gaseous SI, name: sulfur monoiodide
functional: G0W0@ωB97X-D3(BJ)//ωB97X-D3(BJ)
remark: not checked against measurements
ionization energy of occupied level 1, counted from the highest, degenerate levels grouped: 9.0 eV
ionization energy of occupied level 2, counted from the highest, degenerate levels grouped: 9.3 eV
ionization energy of occupied level 3, counted from the highest, degenerate levels grouped: 10.0 eV
ionization energy of occupied level 4, counted from the highest, degenerate levels grouped: 11.1 eV
ionization energy of occupied level 5, counted from the highest, degenerate levels grouped: 11.8 eV
ionization energy of occupied level 6, counted from the highest, degenerate levels grouped: 12.5 eV

diamond cubic silicon (space group Fd-3m), Fe_i–Au_Si complex, charge +1, spin 1, about Cs symmetry, nucleus: Si with 3 Si at 2.34 to 2.35 Å, 1 Au at 2.48 Å and 1 Fe at 2.85 Å, 2.85 Å from the atom with the most spin
functional: HSE06 hybrid DFT
remark: may be spin-contaminated; the isotropic part lacks core polarization
²⁹Si isotropic hyperfine coupling constant: 32.0 MHz
anisotropic part b of the silicon-29 hyperfine interaction (where A∥ = a + 2b): 14.4 MHz

hydroxylated α-Al2O3(0001) (15.3 bridging OH/nm²), C atom (in a molecule with no bond to the surface; bonded to 4 C; C-C 1.53 to 1.54 Å) of intact adsorbed 2,2,6,6-tetramethyl-3,5-heptanedione (enol), adsorption density 0.73 nm⁻²
functional: HSE06 ΔSCF on r2SCAN+rVV10 geometries
remark: its lab check passed, but had no case like this
C 1s BE (vs. E_vac of the adsorbate-free surface, one-point calibration to experiment): 290.35 eV

wurtzite Al0.67Sc0.33N(0001) film sandwiched between Ti-terminated TiN(111) electrodes under short-circuit conditions, 8 cation planes thick, ordered alloy with zigzag chains of the rarer cation, rock-salt TiN strained to fit the film, single domain, with Mg in place of all the outermost cations at its top interface, polarized toward the top interface
functional: r2SCAN+rVV10
remark: the same calculation in HSE06 missed its lab check; the electrode is strained by up to 5.6%; an interface reacted
φ_Bn at the interface where P points from the electrode into the film: 0.53 eV
n-type Schottky barrier with polarisation pointing towards the interface: 1.24 eV
p-type Schottky barrier with polarisation pointing away from the interface: 2.71 eV
p-type SBH (polarization into the interface): 2.01 eV

Ru diffusion in bulk Rh
functional: DFT (PBEsol)
remark: the same calculation in r2SCAN missed its lab check; not relaxed in its magnetic state
migration barrier of the Ru_Rh–V_Rh complex: 2.40 eV

surface reaction Ti(CH3)_ads → Ti(CH2)_ads + H_ads on Ti5Si3(0001), Si/Ti termination
functional: harmonic transition-state theory on optB88-vdW//rev-vdW-DF2
remark: the same calculation in rev-vdW-DF2 missed its lab check on barriers; the program warned about an electronic state
log₁₀ of the forward rate constant k_f (s⁻¹) at 200 °C: 4.9
log₁₀ of the forward rate constant k_f (s⁻¹) at 300 °C: 6.3
log₁₀ of the forward rate constant k_f (s⁻¹) at 400 °C: 7.2
log10 k_b (s⁻¹ per site, unit coverages) at 300 °C: -1.3

gaseous SeH(NHtBu), name: (tert-butylamido)hydridoselenium
functional: binary-encounter-Bethe (BEB) theory on G0W0 levels//ωB97X-D3(BJ)
remark: not checked against measurements
Maxwellian electron-impact ionization rate coefficient at T_e = 2 eV: 6.2e-16 m³/s
Maxwellian electron-impact ionization rate coefficient at T_e = 3 eV: 4.6e-15 m³/s
Maxwellian electron-impact ionization rate coefficient at T_e = 5 eV: 2.8e-14 m³/s
Maxwellian electron-impact ionization rate coefficient at T_e = 10 eV: 1.4e-13 m³/s

alpha-quartz silica (space group P3221), C_O–As_Si complex, spin magnetic moments of 0 and 1 μB in charge states -1 and -2, respectively, metastable in charge state -1
functional: HSE06 hybrid DFT
remark: it has rearranged away from the named sites; one charge is never the lowest (negative U); the pair isn't bound at some charges; such values missed their lab check
reorganization energy in charge state -1, from the optimized geometry of charge state -2: 2.23 eV
electron–phonon coupling strength (Huang–Rhys factor) in charge state -1, from the geometry of charge state -2: 78
effective vibrational energy ħΩ of the charge -1 state along the -1/-2 configuration coordinate: 25 meV
effective vibrational energy ħΩ of the charge -2 state along the -1/-2 configuration coordinate: 28 meV
emission FWHM at 0 K for hole capture in charge state -2: 0.61 eV

otherwise uncovered (11-20) surface of InN, reaction NH2* → NH* + H* (decomposition of an adsorbed fragment; the group's H moves to a surface N atom that is three or more bonds from its site, and its N atom bonds to a surface In atom that is two bonds from its site) at two bonded surface atoms (In-NH2 and N-H), surface supercell of 1.40 nm²
functional: transition-state theory on rev-vdW-DF2//r2SCAN+rVV10
remark: r2SCAN+rVV10 missed its lab check on barriers
log10 k (k in s⁻¹) at 400 °C: 5.8
log10 k (k in s⁻¹) at 550 °C: 6.9
log10 k (k in s⁻¹) at 700 °C: 7.7

one excess Pd atom in hydrogenated a-SiCN at 39 at.% H, E_F = E_g/2 above the VBM
functional: PBEsol on r2SCAN geometries
remark: not checked against measurements; the glass is a bond-switching model
stable charge state q: 0.00 e

a-In–Ga–Zn–O with cation ratio In:Ga:Zn = 3:2:1, O atom (bonded to 3 In and 1 Ga; 2.91 Å from the defect) at an O vacancy (charge 0; the missing O was bonded to 3 In and 1 Ga; nearest metals Ga at 1.6 Å, In at 2.0 Å, In at 2.6 Å, In at 2.6 Å and In at 3.6 Å)
functional: r2SCAN meta-GGA
remark: not checked against measurements; a learned potential made the glass; with the core hole its sign may differ
O 1s binding energy shift in the initial-state approximation, relative to the O mean in the pristine film: 0.56 eV
initial-state O 1s core-level binding energy shift relative to the same atom in the defect-free structure: 0.03 eV

divanadium nitride (V2N) (space group P-31m), Re_i defect
functional: PBEsol on r2SCAN geometries
remark: not checked against measurements
solution energy of Re relative to bulk Re: 6.19 eV